H-terminated Si(111) (one H per surface Si atom), etch step (*Si)3Si• + HCl(g) → (*Si)3SiCl + H(g) (the dangling bond taking Cl from HCl), A_cell = 1.15 nm²
functional: transition-state theory on HSE06-D3(BJ)//r2SCAN+rVV10 with a CCSD(T) cluster correction
remark: this method missed its lab check on barriers; semilocal DFT tends to lower or remove radicals' barriers
log10 of the rate of passage through the TS in s⁻¹ per free site from the gas-phase reactant at 1 Torr and 25 °C: -9.0
log10 of the rate of passage through the TS in s⁻¹ per free site from the gas-phase reactant at 1 Torr and 250 °C: -3.5
log10 of the rate of passage through the TS in s⁻¹ per free site from the gas-phase reactant at 1 Torr and 600 °C: -0.3
log10 of the elementary-step rate constant in s⁻¹ from the adsorbed state at T = 25 °C: -1.5

α-cristobalite SiO2(101) with 4.9 F per nm², ligand transfer F* + HCl → Cl* + HF, which hands Cl to a top Si atom (originally bonded to 3 O and 1 F), 1.63 nm² cell
functional: transition-state theory on ωB97M-V//r2SCAN+rVV10
remark: r2SCAN+rVV10 missed its lab check on barriers
lg(r/s⁻¹) per free surface site at 150 °C, starting from the gas at a pressure of 1 Torr: -17.6
lg(r/s⁻¹) per free surface site at 250 °C, starting from the gas at a pressure of 1 Torr: -13.7
lg(r/s⁻¹) per free surface site at 350 °C, starting from the gas at a pressure of 1 Torr: -11.0
log10 k_ads→TS (s⁻¹) at 150 °C, adsorbed state as reactant: -11.1
log10 k_ads→TS (s⁻¹) at 250 °C, adsorbed state as reactant: -6.9
log10 k_ads→TS (s⁻¹) at 350 °C, adsorbed state as reactant: -4.1

otherwise H-covered 4H-SiC(0001) with bilayer steps, reaction SiF4(g) → SiF3* + F* (dissociative adsorption; SiF3 goes to the C atom and F to the Si atom) at an atom of a step's edge and a top atom bonded to it (bare C and bare Si), 2.62 nm² cell
functional: transition-state theory on ωB97M-V//r2SCAN+rVV10
remark: r2SCAN+rVV10 missed its lab check on barriers
log rate (base 10, s⁻¹ per free site) with the gas at 1 Torr as the initial state, at 1100 °C: 3.1
log rate (base 10, s⁻¹ per free site) with the gas at 1 Torr as the initial state, at 1350 °C: 3.0
log rate (base 10, s⁻¹ per free site) with the gas at 1 Torr as the initial state, at 1600 °C: 3.0
log10 k_ads→TS (k in s⁻¹) at 1100 °C: 11.5

Si(001)-(2×1) with H on the surrounding sites and one Ge atom in the nearest non-bonded equivalent top-layer site, reaction Si2H6(g) → SiH3* + SiH3* (dissociative adsorption) at the two atoms of one dimer (bare Si and bare Si), in-plane supercell area 2.36 nm²
functional: transition-state theory on HSE06-D3(BJ)//r2SCAN+rVV10 with a ωB97M-V cluster correction
remark: r2SCAN+rVV10 missed its lab check on barriers
log rate (base 10, s⁻¹ per free site) with the gas at 1 Torr as the initial state, at 400 °C: 2.0
log rate (base 10, s⁻¹ per free site) with the gas at 1 Torr as the initial state, at 600 °C: 1.9
log rate (base 10, s⁻¹ per free site) with the gas at 1 Torr as the initial state, at 800 °C: 2.0
log rate (base 10, s⁻¹ per free site) with the gas at 1 Torr as the initial state, at 1000 °C: 2.0
log10 k_ads→TS (k in s⁻¹) at 400 °C: 8.9
log10 k_ads→TS (k in s⁻¹) at 600 °C: 9.6